Computed values

hexagonal iron(II) selenide in P63/mmc, (10-10)-oriented surface, 9.7 Å slab / PBEsol / mean distance to the nearest neighbour: 2.444 Å / distance between the film's outermost nuclei: 8.619 Å / shortest distance between two atoms: 2.403 Å
Al2AsBi in R3m, (11-20) surface, 8.4 Å film / LDA / mean distance to the nearest neighbour: 2.509 Å / distance between the film's outermost nuclei: 7.489 Å / shortest distance between two atoms: 2.432 Å
SrPd2As2 in I4/mmm, (100) surface, 8.9 Å film / PBE / mean distance to the nearest neighbour: 2.642 Å / distance between the film's outermost nuclei: 7.094 Å / shortest distance between two atoms: 2.498 Å
tetragonal GeSi2C2Sn in I-4m2, (1 0 0)-oriented surface, 3.5 Å slab / PBE / mean distance to the nearest neighbour: 1.975 Å / distance between the film's outermost nuclei: 5.843 Å / shortest distance between two atoms: 1.786 Å